DFT results

Crystal & Symmetry & Case & Functional & Remark & Substitution energy [eV] \\
\hline
IrPd$_3$Ge$_2$Si$_2$ & Pm & Cu$_{\mathrm{Ge}}$ (site 1 of 2), site fraction 1/8 & DFT-PBEsol & - & 1.09 \\
kyanite (Al$_2$SiO$_5$) & - & Ag$_{\mathrm{Al}}$ (site 4 of 4), site fraction 1/8 & r2SCAN+rVV10 & - & 9.87 \\
Al$_6$Ge$_5$ & R-3c & Zn$_{\mathrm{Al}}$, site fraction 1/24 & DFT (LDA) & doubtful: it includes the strain energy of another functional's geometry & 0.41 \\
Nb$_6$Mo$_5$Al & C2/m & Sc$_{\mathrm{Nb}}$ (next to 2 Al, 6 Mo and 6 Nb), site fraction 1/12 & DFT-HSE06 & - & 0.90 \\
RbPt$_2$Se$_3$ & R-3m & Br$_{\mathrm{Se}}$, site fraction 1/12 & DFT-PBEsol & - & 0.68 \\
β-GaSe & - & Pd$_{\mathrm{Ga}}$, site fraction 1/16 & r2SCAN+D3(BJ) & doubtful & 1.98 \\
Co3Si & P63/mmc & Mg substituting for Si, 1 in 6 & SevenNet-l3i5 (machine-learned potential) & - & 2.05 \\
HfAgGe2 & P4/nmm & Si substituting for Ge (next to 4 Ge and 4 Hf), 1 in 16 & BEEF-vdW & doubtful: it includes the strain energy of another functional's geometry & -0.01 \\
Hf$_2$PdCu & P4/mmm & Mo$_{\mathrm{Hf}}$, site fraction 1/16 & GAM & doubtful: it includes the strain energy of another functional's geometry & 1.53 \\
orthorhombic ZnCu$_{2}$GeS$_{4}$ & - & phosphorus substitutional on sulfur (site 1 of 3), 1 in 16 & PET-OMat-S (machine-learned potential) & - & 0.98 \\
ordered Ta$_{0.4}$Nb$_{0.6}$Ru & P2/m & Hf$_{\mathrm{Ta}}$, site fraction 1/6 & optB88-vdW & doubtful: it includes the strain energy of another functional's geometry & -0.46 \\
Au$_5$Ag$_4$Al & P4/mmm & Pb$_{\mathrm{Al}}$, site fraction 1/4 & DFT-r2SCAN & - & 2.53 \\
Pd$_5$AgSi & P4/mmm & Pb$_{\mathrm{Ag}}$, site fraction 1/4 & MS1 & doubtful: it includes the strain energy of another functional's geometry & -1.14 \\
triclinic TlSbS$_2$ & - & Te$_{\mathrm{S}}$ (site 4 of 4), site fraction 1/16 & DFT-r2SCAN & doubtful: it includes the strain energy of another functional's geometry & 0.57 \\
KRhTe$_2$ & P-3m1 & Co$_{\mathrm{Rh}}$, site fraction 1/9 & DFT-r2SCAN & - & 1.04 \\
CuAl$_5$ & P-3m1 & Ag$_{\mathrm{Cu}}$, site fraction 1/4 & MACE-MPA-0 (machine-learned potential) & - & 0.23 \\
BaAu2O2 & Fddd & La substituting for Ba, 1 in 6 & DFT-PBEsol & - & 0.19 \\
Mg2TaPd9 & P4/mmm & Cd substituting for Mg, 1 in 8 & r2SCAN+SOC & doubtful: it includes the strain energy of another functional's geometry & 0.70 \\
delafossite YCuO2 & R-3m & Ta substituting for Y, 1 in 7 & TM & doubtful: it includes the strain energy of another functional's geometry & 4.93 \\
rhombohedral MoB$_2$ & - & Fe$_{\mathrm{Mo}}$, site fraction 1/8 & mBEEF & doubtful: it includes the strain energy of another functional's geometry & 1.76 \\
hexagonal perovskite Ba$_5$Nb$_4$O$_{15}$ & - & Pd$_{\mathrm{Nb}}$ (3-fold site), site fraction 1/4 & MACE-MPA-0 (machine-learned potential) & - & 9.42 \\
L12 VCo$_3$ & - & Pt$_{\mathrm{Co}}$, site fraction 1/24 & DFT (LDA) & doubtful: it includes the strain energy of another functional's geometry & -0.18 \\
Cs$_2$NbOCl$_5$ & I4mm & Br$_{\mathrm{Cl}}$ (site 1 of 2), site fraction 1/20 & DFT-PBEsol & - & 0.37 \\
akimotoite (MgSiO$_3$) & - & Hf$_{\mathrm{Mg}}$, site fraction 1/14 & DFT-PBEsol & - & 5.09 \\